First-principles data

Q: What does DFT (r2SCAN) give for awaruite (FeNi3)?
A: The shear modulus is 106 GPa and the Young's modulus is 272 GPa.

Q: What does DFT (r2SCAN) give for ordered LaGa0.5Al0.5O3 in No. 148?
A: The volume is 11.3 Å³ per atom.

Task: estimate the r2SCAN+rVV10 result for TlGaO2 in Ima2.
Answer: volume 15.4 Å³ per atom

Q: What does r2SCAN+U give for La3BeTiS7 in No. 173 (remark: without LO-TO splitting)?
A: The highest zone-center phonon is 542 cm⁻¹.